Calculated properties

We ran LDA on Co3Ge2 [#187] and found that its density of states N(E) averaged over approximately EF ± 0.2 eV is 1.036 states/eV per atom, its degree of spin polarisation around EF is -43.43 % and its largest on-site spin moment is 0.929 μB.
When the (001) surface of vanadium(IV) oxide(R) (4.2 Å thick) is calculated with GGA-PBEsol, the density of states N(E) averaged over approximately EF ± 0.2 eV is 0.361 states/eV per atom, the degree of spin polarisation around EF is 97.61 % and the largest on-site spin moment is 0.760 μB.
When the (001) surface of CoNiAl2 [#4] (18.3 Å thick) is calculated with vdW-DF-cx, the density of states N(E) averaged over approximately EF ± 0.2 eV is 0.706 states/eV per atom.
We ran GGA-PBEsol on a (001) thin film of In (indium metal) (~12 Å thick, outermost In replaced by Au) (remark: doubtful) and found that its density of states N(E) averaged over approximately EF ± 0.2 eV is 0.531 states/eV per atom.